{"compound": "InGaZnO4", "space_group": "P2/m", "system": "defect pair of N at the O position and N at the O position (N(O)–N(O)), Ga and Zn ordered in rows, charge +2, spin 1, on the O site with 2 Ga and 2 Zn at a mean 1.99 Å and the O site with 3 In and 1 Zn at a mean 2.12 Å, about C1 symmetry, nucleus: In with 5 O at 2.08 to 2.31 Å and 1 N at 2.22 Å, 2.22 Å from the atom with the most spin", "method": "DD-PBE0 on HSE06 geometries", "remark": "the ground state is unsure", "quadrupolar coupling constant CQ of ¹¹⁵In [MHz]": 154, "∫(ρ↑ − ρ↓) dV over the atom's Voronoi cell [electrons]": 0.038}
{"compound": "bixbyite In2O3", "space_group": "Ia-3", "system": "Ir at the In position (Ir(In)), charge +1, spin 1/2, on the In site with 6 O at a mean 2.18 Å, about Ci symmetry, nucleus: In with 6 O at 2.11 to 2.22 Å, 3.83 Å from the atom with the most spin, mean of 4 alike", "method": "r²SCAN on HSE06 geometries", "quadrupolar coupling constant CQ of ¹¹⁵In [MHz]": -130, "∫(ρ↑ − ρ↓) dV over the atom's Voronoi cell [electrons]": 0.001}
{"compound": "baddeleyite-type HfO2", "system": "defect pair of In at the Hf position and Al at the Hf position (In(Hf)–Al(Hf)), charge -1, spin 1/2, about C1 symmetry, nucleus: In with 6 O at 2.09 to 2.37 Å, part of the defect, 2.66 Å from the atom with the most spin", "method": "DD-PBE0 on HSE06 geometries", "remark": "this charge is never the stable one", "quadrupolar coupling constant CQ of ¹¹⁵In [MHz]": 288, "∫(ρ↑ − ρ↓) dV over the atom's Voronoi cell [electrons]": 0.005}